Calculated properties

## Cu<sub>2</sub>HgGeTe<sub>4</sub> (space group I-42m, #121), external pressure of 4 GPa
DFT-PBE results
calculated bandgap: 0.00 eV

## TiPb<sub>3</sub>O<sub>6</sub> (space group P4/mmm, #123)
SevenNet-l3i5 (machine-learned potential) results
remark: without LO-TO splitting
highest phonon wavenumber at q = 0 (without LO–TO splitting): 681 1/cm

## ordered Sc<sub>0.8</sub>In<sub>0.2</sub>N (space group I4/m, #87), under biaxial strain of -0.8% in the (100) plane
DFT-PBE results
average volume per atom: 11.7 Å³ per atom

## ordered InSe<sub>0.5</sub>S<sub>0.5</sub> (space group P-6m2, #187)
PBE+D4 results
effective mass of electrons: 0.10 m0